First-principles data

According to GGA-PBE, a C_N center (4-fold site) in Zr3N2O3 [Cmc2_1, orthorhombic] (x_C = 12.5%) has a net spin magnetic moment per cell of 0.998 Bohr magnetons and a maximum local spin moment of 0.292 Bohr magnetons.

At the GGA-PBE level, a free-standing 2D crystal of HfSe2 shows an electron affinity (EA) of 4.9 eV.